Calculated properties

ThPd (Pnma, #62) by DFT-r2SCAN => bulk modulus K 106 GPa
SrSnO3 (P6_3/mmc, #194) by DFT-r2SCAN => calculated bandgap energy 1.85 eV [experiment: SrSnO3 (Pnma): band gap 4.0 eV (approximate value)]